DFT results

Crystal & Case & Theory & Remark & Electric quadrupole coupling constant C_Q of the O-17 nucleus [MHz] \\
\hline
amorphous InGaZnO4 & O atom (bonded to 1 In, 1 Ga and 2 Zn; 3.81 Å from the defect) at interstitial H (charge +1; as a hydroxyl; nearest metals Ga at 2.5 Å, Zn at 2.5 Å, Zn at 2.7 Å, Ga at 2.8 Å and Ga at 3.0 Å) & LAK on r2SCAN geometries & such values missed their lab check; a learned potential made the glass; includes a lasting rearrangement of the glass & 2.54 \\